| Formula | Symmetry | System | Functional | m*<sub>cond</sub> (10¹⁹ electrons/cm³, 600 K) [m₀] | Power factor S²σ at optimal electron doping at 600 K for a relaxation time of 10 fs [μW/(cm K²)] | Maximum n-type power factor along the best axis at 600 K (τ = 10 fs) [μW/(cm K²)] | m*<sub>cond</sub> (10¹⁹ holes/cm³, 600 K) [m₀] | Maximum p-type power factor at 600 K (τ = 10 fs) [μW/(cm K²)] | Best-axis power factor S²σ at optimal hole doping at 600 K for a relaxation time of 10 fs [μW/(cm K²)] |
|---|---|---|---|---|---|---|---|---|---|
| AuSbTe | C2/c | temperature: 600, doping: 19 | r2SCAN with spin-orbit coupling | 0.30 | 40.3 | 64.3 | 0.47 | 58.6 | 112.5 |
| monoclinic AgAsCuP<sub>3</sub> | P2<sub>1</sub>, monoclinic | temperature: 600, doping: 19 | r2SCAN with spin-orbit coupling | 0.61 | 32.4 | 44.9 | 0.59 | 54.6 | 75.4 |